First-principles data

Q: What does r²SCAN+rVV10 shifted to the HSE06 gap give for CsCdNpTe₃ (space group Cmcm)?
A: The calculated absorption onset relative to the band gap is 0.10 eV, the optical absorption edge at 10 μm⁻¹ (direct transitions only) is 2.82 eV, the α_dir(589 nm) is 9.6 per μm and the ideal solar cell efficiency for a 0.5 μm thick absorber with direct absorption only is 24.6 %.

Task: estimate the r²SCAN shifted to the HSE06 gap+SOC result for Pb₂ScInBr₈ (space group P2/m).
Answer: calculated absorption onset relative to the band gap 0.27 eV, optical absorption edge at 10 μm⁻¹ (direct transitions only) 2.77 eV, α_dir(589 nm) 0.00 per μm and ideal solar cell efficiency for a 0.5 μm thick absorber with direct absorption only 14.7 %

Q: What does r²SCAN+rVV10 shifted to the HSE06 gap give for Rb4ZnSb2 (space group R-3m)?
A: The calculated absorption onset relative to the band gap is 0.68 eV, the optical absorption edge at 10 μm⁻¹ (direct transitions only) is 2.48 eV, the α_dir(589 nm) is 0.84 per μm and the ideal solar cell efficiency for a 0.5 μm thick absorber with direct absorption only is 14.8 %.

Task: estimate the r²SCAN+rVV10 shifted to the HSE06 gap result for TlAc2US6 (space group R3).
Answer: calculated absorption onset relative to the band gap 0.15 eV, optical absorption edge at 10 μm⁻¹ (direct transitions only) 2.25 eV, α_dir(589 nm) 6.3 per μm and ideal solar cell efficiency for a 0.5 μm thick absorber with direct absorption only 21.3 %